First-principles data

Task: estimate the r2SCAN result for ZrNi$_{4}$Cu$_{3}$O$_{12}$ (110) (Im-3).
Answer: surface energy per unit area 1.5 J/m2

Q: What does r2SCAN give for the (0001) surface of CrN$_{2}$ (chromium dinitride) (P6$_{3}$/mmc) (spin polarization neglected)?
A: The surface energy per unit area is 3.2 J/m2.

Task: estimate the r2SCAN result for Al$_{2}$CaGe$_{2}$O$_{8}$ (10-10) (P-3).
Answer: surface energy per unit area 1.1 J/m2

Q: What does r2SCAN give for the (001) surface of ZrTi2Ni (Cmcm) (no spin)?
A: The surface energy per unit area is 2.2 J/m2.